DFT results

MoZrTi2Te8 (P2/m), 2D form, 2-layer; r²SCAN (remark: not the ground state); mean density of states in a window of roughly ±0.2 eV centred on E_F 0.323 states/eV per atom; highest spin moment of any atom 1.883 μB